Calculated properties

cobalt aluminide (Pm-3m), P bound to the Co vacancy, P coordination: 8 Al + 6 Co by r²SCAN (remark: run without spin, though r2SCAN would give the crystal moments) -> d_min(P-Al) 2.50 Å, d_min(P-Co) 2.83 Å, off-centre distance of phosphorus from the closest ideal cobalt site (vacated) 0.00 Å
Al1 N2 Ti1 (I41/amd), point defect P_i, P replaces N and the displaced N goes off-lattice (lowest-energy site), neighbours 3 Al/3 Ti/2 N by r²SCAN -> d_min(P-Al) 2.22 Å, d_min(P-Ti) 2.25 Å, d_min(P-N) 2.87 Å, off-centre distance of phosphorus from the closest ideal nitrogen site (vacated) 0.09 Å